Simulation summary

| Crystal | Symmetry | Theory | Remark | Energy relative to the composition-weighted average of Mg₃Al₂N₄ and Zn₃Al₂N₄ in their C2/c forms [meV atom⁻¹] |
|---|---|---|---|---|
| Al₄Zn₃Mg₃N₈ | #5 | r2SCAN+D3(BJ) | doubtful: it includes the strain energy of another functional's geometry | 18.38 |